Ga₄GeSb₂Te (I4̄2m), substitutional aluminum on the gallium site (Al_Ga), substitution level 1/16 by HSE (remark: doubtful: it includes the strain energy of another functional's geometry) → energy of substitution -0.1 eV
TaScMgO₅ (Amm2), substitutional sulfur on the oxygen site (S_O) (site 2 of 6), substitution level 1/30 by GGA-PBEsol (remark: doubtful: the cell isn't fully relaxed) → energy of substitution 4.6 eV
ordered GaP₀.₈Sb₀.₂ (Cm), substitutional tin on the gallium site (Sn_Ga) (site 3 of 5), substitution level 1/15 by DFT-LDA (remark: doubtful: it includes the strain energy of another functional's geometry) → energy of substitution 1.6 eV
ordered TiBr₀.₅I₂.₅ (Amm2), substitutional selenium on the iodine site (Se_I) (site 2 of 3), substitution level 1/20 by r2SCAN+D3(BJ)-ATM (remark: doubtful: it includes the strain energy of another functional's geometry) → energy of substitution 0.2 eV
thortveitite-type Lu₂Si₂O₇, substitutional selenium on the oxygen site (Se_O) (site 3 of 3), substitution level 1/28 by MS1 (remark: doubtful: it includes the strain energy of another functional's geometry) → energy of substitution 5.2 eV
L10 CoPt (P4/mmm), Ag substituting for Co, 1 in 16 by GGA-PBEsol → energy of substitution 0.8 eV
ordered In₀.₂₅Ga₀.₇₅Te₀.₂₅Se₀.₇₅ (P3m1), substitutional antimony on the selenium site (Sb_Se) (site 2 of 3), substitution level 1/12 by SevenNet-l3i5+D3(BJ) (machine-learned potential) → energy of substitution 1.3 eV
ordered Hf₀.₅Ti₁.₅AlC (P3m1), substitutional zirconium on the titanium site (Zr_Ti) (site 3 of 3), substitution level 1/12 by r2SCAN+SOC → energy of substitution 0.3 eV